Calculated properties

BiSbSnTe4, two-dimensional structure; hybrid DFT (HSE06); calculated E_gap 0.9 eV
anatase TiO2 (I41/amd); GFN1-xTB (tight binding); energy per atom referenced to the P3121 structure -50.66 meV/atom
CoNi4Si10 (#87), +2% biaxial strain in the (001) plane; DFT-LDA; calculated E_gap 0.0 eV
CHfN3Ti3 (#160); PET-OMAD-S (machine-learned potential); lowest optical-branch frequency at the BZ center (negative for an imaginary mode) 120.4 1/cm
Tl3SbI6 (Fm-3m), at 6 GPa; TPSS; calculated E_gap 0.0 eV
ZrNi4Zn (F-43m); AM05; DOS within ~0.2 eV of EF 0.611 states/eV per atom
Pb2TiSnO6 (I4mm), +1.6% biaxial strain in the (001) plane; DFT (r2SCAN); calculated smallest direct gap 2.907 eV
Al10Fe2Nd (#63); DFT (PBE); ΔHf -0.3 eV atom⁻¹